First-principles data

DFT-HSE06 run on c-BAs, bismuth replacing boron (BiB), most stable configuration of each charge state (remark: not checked against measurements) finished: one third of the trace of the isotropic elastic dipole tensor, Tr(P)/3, in the +1 charge state with the Fermi energy at the valence-band edge (positive if the defect expands the lattice) = 25.9 eV
DFT-r2SCAN run on a-In-Ga-O (cation ratio In:Ga = 1:2), O atom (bonded to 1 In and 3 Ga; to 1 In and 2 Ga without the defect; 3.81 Å from the defect) at an O vacancy holding one H (charge +1; as H on metal; the missing O was bonded to 1 In and 2 Ga; nearest metals Ga at 1.9 Å, In at 2.2 Å, Ga at 2.3 Å, Ga at 3.1 Å and Ga at 3.7 Å) (remark: such values missed their lab check; a learned potential made the glass) finished: ¹⁷O quadrupole coupling constant (C_Q) = 2.70 MHz, EFG tensor asymmetry = 0.49
HISS run on bixbyite In2O3 (space group Ia-3), F on O's site next to a vacancy of In, on the In site with 6 O neighbours at a mean 2.19 Å, net spin 1 μB at charge +1 and 0 μB at charge 0 (remark: one charge is never the lowest (negative U); such barriers missed their lab check, and real ones can be far lower) finished: classical barrier for electron capture at charge state +1 (configuration-coordinate diagram) = 0.03 eV, activation barrier for capture of an electron at charge +1, Marcus model = 0.03 eV
r2SCAN+rVV10 run on Mo(CO)6 adsorbed on Si0.5Ge0.5(100), with OH on each dimer's Si and H on its Ge, on alternate sides of the row, coverage 0.82 per nm², intact (remark: one random arrangement of the alloy) finished: net QTAIM charge of the adsorbate = -0.05 e, VL shift upon adsorption = 0.07 eV